Calculated properties

amorphous TiO₂ surface with an OH density of 4.1 nm⁻², reaction O-H* + TiCl4 → O-TiCl3* + HCl, surface cell area 1.46 nm² / r2SCAN+rVV10 (remark: one patch of a glass that a learned potential made) / length of the new Ti-O bond in the product 2.01 Å
amorphous HfO₂ surface with an OH density of 6.7 nm⁻², reaction TiCl4 → TiCl3* + Cl*, surface cell area 1.19 nm² / r2SCAN+rVV10 (remark: one patch of a glass that a learned potential made; other bonds change too) / length of the new Ti-O bond in the product 1.69 Å / length of the new Cl-Hf bond in the product 2.63 Å
hydroxylated wurtzite ZnO(10-10), with 3.0 terminal OH, 3.0 bridging OH and 3.0 H2O per nm², reaction O-H* + TiCl4 → O-TiCl3* + HCl (first ligand exchange), 1.34 nm² supercell / r2SCAN+rVV10 (remark: other bonds change too) / length of the new Ti-O bond in the product 1.71 Å
SiO₂(101) surface (α-cristobalite) bearing 4.9 OH/nm² as single silanols, reaction Hf-O-H* + Ti(OMe)4 → Hf-O-Ti(OMe)3* + MeOH (next cycle's ligand exchange; following O-H* + HfCl4 → O-HfCl3* + HCl and then O-HfCl3* + H2O → O-HfCl2(OH)* + HCl and then O-HfCl2(OH)* + H2O → O-HfCl(OH)2* + HCl and then O-HfCl(OH)2* + H2O → O-Hf(OH)3* + HCl; the grafted Hf is bonded to one O and one OH of the surface), 1.63 nm² supercell / r2SCAN+rVV10 / length of the new Ti-O bond in the product 1.79 Å
hydroxylated m-ZrO₂(001) (7.5 bridging OH nm⁻²), reaction O-H* + Ti(OiPr)4 → O-Ti(OiPr)3* + iPrOH (first ligand exchange), 1.07 nm² supercell / r2SCAN+rVV10 / length of the new Ti-O bond in the product 2.11 Å